DFT results

Formula	System	Method	Remark	Result
missing O atom with F added, near the boundary of amorphous SiO2 on amorphous InGaZnO4 (model 2)	6.6 angstroms inside the InGaZnO4 (amorphous) from interface 1	HSE06	one site in one model; a nearby site is lower; a lower state of another sort isn't counted; a lower structure may be missing; not checked against measurements	fluorine binding energy (positive when bound, relative to the free atom) for E_F at the top of the valence band of amorphous InGaZnO4 3.62 eV; binding energy E_b referenced to an isolated F atom, positive for a bound state, for the Fermi level at the middle of the amorphous InGaZnO4 band gap 4.93 eV
Al on Ga's site with added F near the interface of amorphous Al2O3 on amorphous InGaZnO4	6.3 Å into the amorphous InGaZnO4 from interface 1	HSE06	one site in one model; not checked against measurements	binding energy of F relative to a free F atom (positive if bound), charge state 0 before and after binding 1.26 eV; fluorine binding energy (positive when bound, relative to the free atom) for E_F at the top of the valence band of amorphous InGaZnO4 1.26 eV; binding energy E_b referenced to an isolated F atom, positive for a bound state, for the Fermi level at the middle of the amorphous InGaZnO4 band gap 1.83 eV; energy released on binding a free F atom, with the Fermi level at the conduction-band minimum of amorphous InGaZnO4 3.14 eV